Simulation summary

NaCl-type ScBi(001) surface, 14.9 Å film
functional: PBEsol
surface energy: 0.58 J/m²

AlAs(110) surface, 8.0 Å film
functional: vdW-DF
surface energy: 0.78 J/m²